{"formula": "lutetium molybdenum carbide (LuMoC₂)", "sg": "R3̄m, rhombohedral", "xc": "Meep, on r2SCAN", "image contrast of the mask's dense lines [%]": 93.9, "best focus (BF) difference between two pitches on the photomask [nm]": 6.9}
{"formula": "AlZnSbTe", "sg": "R3m, rhombohedral", "xc": "a thermal average over PBEsol's bands (fitted to HSE06's, with spin-orbit coupling)", "HSE06 conductivity effective mass of electrons [m_e]": 0.180}
{"formula": "Ni4Zn3Ge", "sg": "I4/mmm", "case": "(100) surface, no spin", "xc": "r2SCAN", "E_surf [J m-2]": 1.55}
{"formula": "copper ruthenium oxide (CuRuO₄)", "sg": "Cmmm, orthorhombic", "case": "(010) surface plane", "xc": "r2SCAN", "WF [eV]": 6.78}
{"formula": "Hf9W4As", "sg": "P63/mmc", "xc": "r2SCAN", "ωp,mid/ωp,max (principal values)": 0.73, "fraction of incident solar radiation absorbed by a flat surface [%]": 44, "visible light transmittance of a film 200 nm thick [%]": 0.00, "LSPR quality factor −ε′/ε″ (λ = 555 nm)": 0.00, "R at 555 nm [%]": 53, "reflectance difference between polarizations at 555 nm [points]": 0}
{"formula": "EuYSi4N7", "sg": "P63mc", "xc": "r2SCAN", "remark": "the magnetic order is undecided", "largest site-resolved magnetic moment [μB]": 6.87, "spontaneous magnetization [T]": 0.53, "energy of the lowest non-ferromagnetic order relative to the ferromagnetic state [meV per magnetic atom]": 1}
{"formula": "Sc4Sb3Te", "sg": "P63/mmc", "xc": "r2SCAN+rVV10, from the optical spectrum", "plasma frequency of the conduction electrons [eV]": 2.80}
{"formula": "copper nickel selenide (Cu₂Ni₃Se₈)", "sg": "C2/m, monoclinic", "xc": "r2SCAN", "formation energy [eV/atom]": -0.24}
{"formula": "Sc-Mo compound ScMo₂", "sg": "Fd3̄m, cubic", "xc": "r2SCAN", "net magnetic moment μ [Bohr magnetons per atom]": 0.00}
{"formula": "Ni-Al compound Ni₇Al", "sg": "I4/mmm, tetragonal", "xc": "r2SCAN, with independent particles", "k_film(193 nm)": 1.98, "optical constant n of the film at a wavelength of 193 nm": 1.40, "layer thickness d (OD = 3, λ = 193 nm) [nm]": 55}
{"formula": "CsDyBeTe3", "sg": "Cmcm", "case": "(110) surface", "xc": "r2SCAN+rVV10", "E_surf [J m-2]": 0.40}
{"formula": "Zr3RhO", "sg": "Cmcm", "xc": "HSE06", "calculated band gap [eV]": 0.00}
{"formula": "bismuth scandium selenide (BiScSe₃)", "sg": "P2₁/m, monoclinic", "xc": "r2SCAN's bands fitted to HSE06's (with spin-orbit coupling)", "Eg of the adopted band structure in HSE06 with spin-orbit interaction [eV]": 0.84}
{"formula": "Ag₇Te₃S", "sg": "R3m, rhombohedral", "xc": "r2SCAN+rVV10", "formation energy [eV/atom]": -0.03}
{"formula": "Ca3Ga3TaSi2O14", "sg": "P321", "xc": "G₀W₀@r2SCAN", "G0W0 Fermi surface complexity factor for holes": 3.3, "mh* (G0W0, heaviest direction) [m_e]": 19.52, "assured p-type complexity factor calculated with G0W0": 3.3, "assured hole density-of-states effective mass (G0W0) [m_e]": 4.41}
{"formula": "strontium calcium oxide (Sr₄CaO₅)", "sg": "I4/m, tetragonal", "xc": "HSE06", "calculated smallest direct gap [eV]": 4.98}
{"formula": "ZnYAsO", "sg": "P4/nmm, tetragonal", "case": "(001) surface plane", "xc": "r2SCAN+rVV10", "E_surf [J m-2]": 1.05}
{"formula": "ilmenite-type MgGeO₃", "sg": "R3̄, rhombohedral", "xc": "optB86b-vdW", "formation energy [eV/atom]": -2.31, "lab value": "MgGeO3 (phase not stated): formation enthalpy = -1208.3 kJ/mol (298 K)"}
{"formula": "TmMoO4", "sg": "I41/amd", "xc": "r2SCAN", "remark": "4f moments left out", "largest site-resolved magnetic moment [μB]": 0.42, "spontaneous magnetization [T]": 0.00, "energy of the lowest non-ferromagnetic order relative to the ferromagnetic state [meV per magnetic atom]": -13}
{"formula": "Ge₂TeSe", "sg": "P2₁/m, monoclinic", "xc": "HSE06 with spin-orbit coupling", "calculated band gap [eV]": 0.85}
{"formula": "FeInB₂O₆", "sg": "R3̄, rhombohedral", "case": "(101̄4) surface plane", "xc": "r2SCAN+U", "E_surf [J m-2]": 0.88}
{"formula": "CaSc2O4", "sg": "Pnma", "xc": "r2SCAN0", "ε∞": 3.75, "frequency of the lowest Γ-point optical mode [cm^-1]": 110, "highest Γ-point phonon frequency including LO–TO splitting [cm^-1]": 745}
{"formula": "lanthanum magnesium silicide (La₃Mg₄Si₄)", "sg": "Immm, orthorhombic", "case": "(114) surface plane", "xc": "r2SCAN", "WF [eV]": 3.73}
{"formula": "BaVTeO6", "sg": "P-31c", "case": "(11-24) surface", "xc": "r2SCAN", "E_surf [J m-2]": 0.63}